[r2SCAN-D4//ωB97X-D3(BJ)] gas-phase reaction HfI4 + Si(OH)(CH3)(OSiH3)2 → Hf(OSi(CH3)(OSiH3)2)I3 + HI, second reactant: a molecular model of a silanol beside a methyl; surface modeled: a low-k organosilicate (remark: not checked against measurements; another of the model's groups binds in the highest saddle, which may lie too low): activation enthalpy at 298 K (from separated reactants, singlet path) = -15.9 kJ/mol
[ωB97M-V//ωB97X-D3(BJ)] the gas-phase insertion Ti(N(CH3)2)2Cl2 + SiF2 → Ti(N(CH3)2)2(SiClF2)Cl (remark: this method missed its lab check on activation energies; a lower saddle may exist): activation enthalpy at 298 K (from separated reactants, singlet path) = -17.6 kJ/mol
[CCSD(T)//ωB97X-D3(BJ)] protolytic cleavage of a ligand from ZrCl₄ by HN(CH₃)₂ yielding Zr(N(CH₃)₂)Cl₃ and HCl in the gas phase (remark: the same calculation in ωB97M-V missed its lab check on activation energies; the saddle lies below the separated products; its basis overbinds saddles with such heavy atoms, so the barrier is probably too low): activation enthalpy at 298 K (from separated reactants, singlet path) = 49.3 kJ/mol
[PW6B95-D3(BJ)//ωB97X-D3(BJ)] reaction of WOCl₄ with PH₃ to form WO(PH₂)Cl₃ and HCl in the gas phase (remark: the same calculation in ωB97M-V missed its lab check on activation energies): activation enthalpy at 298 K (from separated reactants, singlet path) = 65.8 kJ/mol
[PW6B95-D3(BJ)//ωB97X-D3(BJ)] reaction of GeCl₄ with CH₃C(O)OH to form GeCl₃OC(CH₃)(O) and HCl in the gas phase (remark: the same calculation in ωB97M-V missed its lab check on activation energies): activation enthalpy at 298 K (from separated reactants, singlet path) = 62.5 kJ/mol
[PBE0-D3(BJ)//ωB97X-D3(BJ)] gas-phase oxygen atom transfer reaction Mo(CH₂CHCHCH₂)₂ + N₂O → MoO(CH₂CHCHCH₂)₂ + N₂ (remark: the same calculation in ωB97M-V missed its lab check on activation energies; a far lower saddle may exist): activation enthalpy at 298 K (from separated reactants, triplet path) = -29.2 kJ/mol
[r2SCAN-D4//ωB97X-D3(BJ)] protolytic cleavage of a ligand from RuF₅ by (CH₃)₂NNH₂ yielding Ru(CH₃N(CH₃)NH)F₄ and HF in the gas phase (remark: the same calculation in ωB97M-V missed its lab check on activation energies): activation enthalpy at 298 K (from separated reactants, quartet path) = -142.5 kJ/mol
[ωB97M-V//ωB97X-D3(BJ)] silyl-transfer reaction NiCl₂ + SiHCl₃ → Ni(SiCl₃)Cl + HCl in the gas phase (remark: not checked against measurements): activation enthalpy at 298 K (from separated reactants, triplet path) = 115.4 kJ/mol
[r2SCAN-D4//ωB97X-D3(BJ)] the gas-phase abstraction W(CH3)6 + NH2 → W(CH2)(CH3)5 + NH3 (remark: the same calculation in ωB97M-V missed its lab check on activation energies): activation enthalpy at 298 K (from separated reactants, doublet path) = -5.5 kJ/mol
[ωB97M-V//ωB97X-D3(BJ)] reaction of BF₂CH₃ with HF to form BF₃ and CH₄ in the gas phase (remark: this method missed its lab check on activation energies): activation enthalpy at 298 K (from separated reactants, singlet path) = 101.0 kJ/mol
[PW6B95-D3(BJ)//ωB97X-D3(BJ)] the gas-phase protolysis AlCl2F + HCl → AlCl3 + HF (remark: the same calculation in ωB97M-V missed its lab check on activation energies; the saddle lies below the separated products): activation enthalpy at 298 K (from separated reactants, singlet path) = -17.7 kJ/mol
[ωB97M-V//ωB97X-D3(BJ)] vapor-phase oxidative addition (OA) step Rh(CH₂CHCH₂)(CO)₂ + H₂S → RhH(CH₂CHCH₂)(SH)(CO)₂ (remark: this method missed its lab check on activation energies): activation enthalpy at 298 K (from separated reactants, singlet path) = 62.0 kJ/mol